Simulation summary

According to DFT-r2SCAN, W2Y5S12 (space group C2/m) has an average distance from W to its 6 nearest neighbors of 2.417 Å.
At the DFT-r2SCAN level, Ir3WO8 (space group Immm) shows an average distance from W to its 6 nearest neighbors of 1.950 Å.